DFT results

[r²SCAN] tetragonal strontium rhodium silicide SrRhSi6 (space group No. 123): volume = 17.2 Å^3/atom
[SevenNet-0 (machine-learned potential)] trigonal intermetallic Pd9CdIn2 (space group No. 164) (remark: without LO-TO splitting): ω_max(Γ) = 166 1/cm